Simulation summary

compound & symmetry & system & functional & average distance from each atom to its closest neighbor [angstrom] & film thickness t from the outermost nuclear positions [angstrom] & minimum distance between any two atoms [angstrom] \\
\hline
IrNiO4 & I41md & (110) surface, 6.6 Å film & PBEsol & 1.881 & 6.262 & 1.853 \\
AlTa2O6 & P42/mnm & (001) surface plane, 17.9 Å thick film & r²SCAN & 1.876 & 16.90 & 1.769 \\
Ga2I3 & P21/c & (100) surface plane, 12.8 Å thick film & PBEsol & 2.672 & 11.58 & 2.387 \\
La4Ba & I4/mmm & (101) surface plane, 3.7 Å thick film & r²SCAN & 3.464 & 2.800 & 3.376 \\
AlPtCoMn & F-43m & (110) surface plane, 8.4 Å thick film & r²SCAN & 2.541 & 6.561 & 2.486 \\
NpLi2Na2O5 & Cm & (010) surface plane, 4.5 Å thick film & PBEsol & 2.054 & 2.605 & 1.956 \\
Zn4AgLa5 & P4/mmm & (110) surface plane, 5.3 Å thick film & r²SCAN & 3.048 & 3.087 & 3.039 \\
AlAgYCa & F-43m & (110) surface plane, 12.8 Å thick film & r²SCAN & 3.053 & 10.85 & 2.925 \\
AuZr2Ge2 & P4/mbm & (100) surface plane, 10.2 Å thick film & r²SCAN & 2.637 & 8.838 & 2.480 \\
NiRhYB2C & I-4m2 & (100) surface plane, 5.4 Å thick film & r²SCAN & 1.857 & 3.703 & 1.444 \\
Mo3N2 & R-3m & (10-11) surface plane, 7.3 Å thick film & r²SCAN & 2.101 & 5.895 & 2.085 \\
Ga2In2Mg7 & C2/m & (100) surface plane, 10.3 Å thick film & PBEsol & 2.817 & 8.950 & 2.703 \\